Calculated properties

CaLa2Ag2Al7 in R3m by DFT (r2SCAN) -> ρ 4.802 g/cm³, mean nearest-neighbour distance 2.856 Å, lattice parameter a 5.668 Å, unit cell dimension c 26.94 Å, mean Ca–neighbor distance (16 nearest neighbors) 3.384 Å, mean La–neighbor distance (16 nearest neighbors) 3.422 Å
In2BiO2 in Fmmm by DFT (r2SCAN) -> ρ 8.173 g/cm³, mean nearest-neighbour distance 2.439 Å, mean In–neighbor distance (4 nearest neighbors) 2.172 Å